First-principles data

When a W atom (in Cl3W; bonded to 3 Cl, and to 4 W of the surface) of the adsorbed product of the step WCl4* → WCl3* + Cl* (earlier: WCl5 dissociates at its bond to Cl) on clean W(110) (coverage = 0.88/nm2) is calculated with RPBE ΔSCF on r²SCAN+rVV10 geometries (remark: its lab check passed, but had no case like this; the product may have lower forms; less sure for a transition metal in a compound), the W 4f7/2 BE (vs. EF, one-point calibration to experiment) is 31.32 eV and the EB(W 4f7/2) − EB(substrate W 4f7/2) is -0.07 eV.